Computed values

MoCoGe4 [Pmc2_1]; r²SCAN; average volume per atom 15 A^3/atom
Cr2Ag2SbS6 [C2/m]; HSE06; average volume per atom 23 A^3/atom